With optB88-vdW, we obtain for Pt2SSe3 (space group Pm) (remark: doubtful: it relaxed to a cell whose proportions differ from the given one's by over 8%) a density of electronic states g(E) within roughly 0.4 eV on either side of the Fermi level of 0.172 states/eV per atom.
With PET-OMat-S (machine-learned potential), we obtain for GeSiO4 (space group Imm2) (at 7.5 GPa) an average volume per atom of 15.8 Å3/atom.
With GGA-PBEsol, we obtain for Zr3Ag intermetallic (space group Pm-3m) (-0.5% biaxial strain in the (001) plane) a mass density of 7.753 g cm⁻³, a mean NN distance of 3.056 angstrom, a shortest Ag–neighbor distance in the first coordination shell of 3.056 angstrom, a longest Ag–neighbour distance in the first coordination sphere of 3.075 angstrom and a relative change in the (001) interplanar spacing of 0.676 %.
Calculations on SrAl2ZrO6 (strontium aluminum zirconium oxide) (space group P4/mmm) with MACE-MPA-0 (machine-learned potential) yield a compression modulus of 182 GPa.
With GGA-PBE, we obtain for Pb3SnTe4 (lead tin telluride) (space group P4/mmm) (+1.2% biaxial strain in the (001) plane) a harmonic mean of the directional hole effective masses of 0.101 m_e, a strain energy per atom of 3.381 meV per atom and a ⟨σ∥⟩ (tension positive) of 1.263 GPa.
With DFT-LDA, we obtain for Ni4GeSi3 (space group Pm) (+2.4% biaxial strain in the (001) plane, other dimensions held) a density of electronic states g(E) within roughly 0.2 eV on either side of the Fermi level of 0.273 states/eV per atom, a strain energy per atom of 18.09 meV per atom and a ⟨σ∥⟩ (tension positive) of 9.687 GPa.
Calculations on BaAlSiH (space group P3m1) (-0.8% biaxial strain in the (0001) plane) with GGA-PBE yield a computed bandgap energy of 0.74 eV.
Calculations on Hf3SiO4 (space group Imm2) with GGA-PBEsol yield a mass density of 10.75 g cm⁻³, a mean NN distance of 2.196 angstrom, a lattice parameter along the a axis of 2.920 angstrom, a b-axis lattice constant of 12.58 angstrom, a unit-cell parameter c of 5.280 angstrom and a d_avg (Hf site to first-shell neighbours) of 2.202 angstrom.